* zincochromite (ZnCr₂O₄): r²SCAN shear modulus 76 GPa, Young's modulus 203 GPa
* MgCdS₂ [#115]: r²SCAN bulk modulus 60 GPa
* HoWC₂ [#62]: r²SCAN, for the best-conducting or the mean polarisation (remark: above a zero of ε1 at 1.26 eV that is too damped to count) energy of the lowest plasmon for the best-conducting or the mean polarisation 17.27 eV
* PbSnO₃ [#148]: phonons at Γ and the response to a field (r²SCAN+rVV10) static permittivity, as AMSET was given it 11.4, polar phonon's effective energy 53 meV
* ZnHPO4·H2O [P-1], (100) surface: r²SCAN+rVV10 surface energy 0.47 J/m2
* K₃Nb(O₂)₄ [#121]: r²SCAN density 3.12 g/cm³, energy above competing phases 96 meV/atom, cohesive energy 4.18 eV/atom
* SnO2 [P42/mnm], temperature: 300: Boltzmann equation in PET-MAD, on a structure that the potential relaxed and DFT didn't share of the lattice thermal conductivity that is tunnelling between modes at 300 K by the Boltzmann equation in a learned potential 0.37 %, share of the heat-carrying phonons' scattering that is by four-phonon collisions at 300 K by the Boltzmann equation in a learned potential 4.1 %, free path beyond which half of the heat is carried at 300 K by the Boltzmann equation in a learned potential 67.5 nm, lattice thermal conductivity along a at 300 K by the Boltzmann equation in a learned potential 37.61 W/(m K), lattice thermal conductivity along b at 300 K by the Boltzmann equation in a learned potential 37.61 W/(m K), lattice thermal conductivity along c at 300 K by the Boltzmann equation in a learned potential 59.67 W/(m K) [lab value: thermal conductivity = 55 W/(m K) (rutile, in the basal plane), thermal conductivity = 51.4 W/(m K) (tetragonal, single crystal, along c, 298 K, laser flash)]
* orthorhombic Sr₂Si, temperature: 900, carriers: electrons, doping: 19: r²SCAN mobility of electrons at 900 K by AMSET along the second-best axis 14 cm²/(V s), share of polar phonons in the pure crystal's scattering of electrons at 900 K 96 %, rate at which polar phonons scatter electrons in the pure crystal at 900 K 167.9 per ps, mobility with 10¹⁹ electrons per cm³ at 900 K by AMSET 23 cm²/(V s), conductivity with 10¹⁹ electrons per cm³ at 900 K by AMSET 37 S/cm, peak power factor with electrons at 900 K by AMSET along the best axis 11.6 μW/(cm K²)
* Pb₃P₄O₁₃ [#2]: HSE06+D3 magnetic moment 0.00 μB/atom
* Sr₄Pd₅Zn₃ [#6]: r²SCAN density 6.72 g/cm³, energy above competing phases 52 meV/atom, cohesive energy 3.24 eV/atom, states at Fermi level 0.37 per eV per atom
* OsAl [#221]: r²SCAN shear modulus 133 GPa, Young's modulus 340 GPa
* Sc₄SbS₂ [#12], spin-orbit: if heavy: the Boltzmann equation for a metal (r²SCAN, scaled by Ziman's formula, with PBEsol's spin-orbit correction) phonon-limited resistivity at 77 K by Ziman's formula in r2SCAN, with any correction for spin-orbit coupling 8.51 μΩ cm